DFT results

Compound, Space group, Method, Result
CaNiGa2, "Cmcm, #63", r²SCAN, "ρph(300 K) along the best-conducting direction (r2SCAN) 13.07 μΩ-cm; resistivity anisotropy ρ_max/ρ_min (r2SCAN) 2.56; phonon-limited resistivity at 77 K from the Ziman formula (r2SCAN) 3.03 μΩ-cm; phonon-limited temperature coefficient of resistivity α (r2SCAN, 300 K) 0.356 % per K; r2SCAN Drude scattering time τ at 300 K 10.9 fs; plasma energy ħω_p (r2SCAN) 5.03 eV"
CsAuSi, Immm, r²SCAN, ρph(300 K) along the best-conducting direction (r2SCAN) 18.94 μΩ-cm